Calculated properties

Q: What does HSE06 give for ordered Ta0.25Nb0.75As0.5P0.5 in Cm (remark: doubtful: it includes the strain energy of another functional's geometry)?
A: The E_mix (ref. Nb2AsP and Ta2AsP, both Cm) is -1.130 meV/atom.